When a bilayer of H-WSeTe (Se-W-Te from the bottom) on H-WSeTe (Te-W-Se from the bottom) in AbA CbC stacking (sites lettered from the bottom, anions in capitals) is calculated with DFT-LDA (remark: not checked against measurements), the E − E(AbA BaB) is 22.68 meV per unit cell, the d_int (distance between the layers' facing atomic planes) is 3.052 angstrom, the rigid-layer shear mode frequency is 12.6 cm^-1 and the wavenumber of the rigid-layer breathing mode is 21.7 cm^-1.

We ran rev-vdW-DF2 on a bilayer of H-WSTe (Te-W-S from the bottom) on H-WSTe (S-W-Te from the bottom) in AbA CbC stacking (registry given bottom first, anions in caps) (remark: not checked against measurements; sensitive to the choice of valence shells) and found that its E − E(AbA BaB) is 54.60 meV per unit cell and its d_int (distance between the layers' facing atomic planes) is 3.812 angstrom.

When a bilayer of H-MoSTe (S-Mo-Te from the bottom) on H-MoSTe (Te-Mo-S from the bottom) with its upper layer shifted 1/6 of the cell's long diagonal from AbA AcA stacking (sites lettered from the bottom, anions in capitals, AbA BaB is at 1/3) is calculated with r2SCAN+rVV10 (remark: not checked against measurements), the E − E(AbA BaB) is 45.46 meV per unit cell and the d_int (distance between the layers' facing atomic planes) is 3.376 angstrom.